At the r2SCAN+rVV10 level, CaCrCl4 (space group P-1) shows an E_form of -2.09 eV per atom. At the r2SCAN+rVV10 level, K4Te3 (space group P4/mmm, tetragonal) shows an E_form of -0.97 eV per atom.